DFT results

[r²SCAN] KPd2Pb2(40-1) slab [C2/m, #12]: specific surface energy = 0.5 J/m²